We ran r2SCAN+rVV10 on Cs<sub>2</sub>Ag<sub>2</sub>SnTe<sub>4</sub> [No. 42] and found that its E(VB) − E(VB−1) is 0.18 eV.